DFT results

Formula, Space group, Theory, net magnetization [μB/atom]
InSnBr3, #161, r2SCAN+rVV10, 0.00
Mn2RhAl, I4/mmm, r2SCAN, 0.00